First-principles data

| Crystal | Space group | Method | Result |
|---|---|---|---|
| ZnCuLaP$_{2}$ | P3m1 | DFT-r2SCAN | hole effective mass in the ab plane 0.32 m_e; effective mass of holes in the c direction 0.67 m_e |
| CsH3P2O7·H2O | P-1 | DFT-r2SCAN | stiffness coefficient c$_{24}$ -2.3 GPa; stiffness coefficient c$_{25}$ -1.1 GPa; stiffness coefficient c$_{26}$ -2.5 GPa; stiffness coefficient c$_{34}$ 4.2 GPa; stiffness coefficient c$_{35}$ -4.9 GPa; stiffness coefficient c$_{36}$ -1.7 GPa |
| Fe$_{4}$NbHf$_{3}$ | P4/mmm | r2SCAN with spin–orbit coupling | anisotropy constant K 1.00 MJ/m³; E$_{MCA}$ 0.19 meV per magnetic atom |
| Co$_{3}$OF$_{5}$ | Amm2 | r2SCAN+U | volume per atom 11.3 Å^3/atom |